Calculated properties

At the DFT-r2SCAN level, MgC2 (space group P42/mnm) shows a formation energy per atom of 0.31 eV/atom. When it is measured, the formation enthalpy is 87.86 kJ/mol (tetragonal, 298.15 K). According to DFT-r2SCAN, Sc2Zr3Fe2 (space group C2/m) has a formation energy per atom of 0.01 eV/atom. At the DFT-r2SCAN level, Mg2Nb2O7 (space group P-1, no. 2) shows a formation energy per atom of -2.95 eV/atom. At the r²SCAN+rVV10 level, Bi4S7Sr (space group Cm, no. 8) shows a formation energy per atom of -0.77 eV/atom.